DFT results

AcS6Tb3 (space group #11) was studied in r2SCAN+rVV10 shifted to the HSE06 gap, where its long-wavelength index of refraction equals 2.46, its ε_inf equals 6.06, its optical constant n at 589 nm equals 2.61, its double refraction at long wavelengths equals 0.029, its 589 nm birefringence equals 0.032 and its direct absorption onset at α = 1 μm⁻¹ equals 2.73 eV.

AmK5Mo4O16 (space group #10) was studied in r²SCAN, where its average volume per atom equals 16.8 Å³/atom.

Co2Ga2Y (space group #129) was studied in r²SCAN, where its 4d-projected electron count per Y site in the occupied bands equals 2.0, its Y 4d-band center vs. E_F (occupied states) equals -2.61 eV, its 3d-projected electron count per Co site in the occupied bands equals 8.0, its Co 3d-band center vs. E_F (occupied states) equals -1.55 eV, its 4s-projected electron count per Ga site in the occupied bands equals 1.2 and its Ga 4s-band center vs. E_F (occupied states) equals -6.84 eV.

Within HSE, C5H9LiO2 (space group #14) is found to have a calculated direct band gap of 7.08 eV and a calculated E_g^SOC of 7.08 eV.

Hf3Ni6P5 (space group #59) was studied in r²SCAN, where its electronic density of states N(E_F) with SO coupling equals 0.39 per eV per atom and its atomisation energy per atom including spin-orbit effects equals 5.40 eV atom⁻¹.

AgN2P (space group #122) was studied in r²SCAN, where its in-plane (ab) electron effective mass equals 0.45 m_0 and its electron effective mass along c equals 0.57 m_0.

C2LiN4Yb (space group #60) was studied in r2SCAN shifted to the HSE06 gap, where its n_a(589 nm) equals 2.49, its refractive index at 589 nm for light polarized along b equals 1.79 and its index of refraction along c at a wavelength of 589 nm equals 1.85.

Within r2SCAN+rVV10, Rb2Ac2PaS6 (space group C2/m) is found to have a μ_Pa of 0.91 μB.

AlGa2La2 (space group #127) was studied in r²SCAN, where its unscreened plasma frequency equals 2.89 eV, its rms Fermi velocity ⟨v_F²⟩^(1/2) equals 3.29 ×10⁵ m/s, its electrical resistivity times electron MFP equals 20.9 ×10⁻¹⁶ Ω m², its minimum plasma energy ħω_p equals 2.81 eV, its highest plasma frequency ω_p in any direction equals 3.05 eV and its product of resistivity and electron mean free path along the most favourable axis equals 18.7 ×10⁻¹⁶ Ω m².

FeAl4O7 (space group Cmcm) was studied in r2SCAN+U, where its average volume per atom equals 11.4 Å³/atom.

Within r²SCAN, Cs2TiF6 (space group Fm-3m) is found to have a linear pressure coefficient of E_g of 16.2 meV/GPa, a calculated volumetric deformation potential of the energy gap of -0.28 eV, a calculated V(∂E_g^dir/∂V) of -0.30 eV and a bulk modulus (K) of 17.4 GPa.

GaInIrO6 (space group #163) was studied in r²SCAN, where its E_hull equals 49 meV per atom, its crystal binding energy relative to isolated atoms equals 4.63 eV atom⁻¹, its crystallographic density D_x equals 7.72 g/cc and its formation energy per atom including spin-orbit coupling equals -1.376 eV atom⁻¹.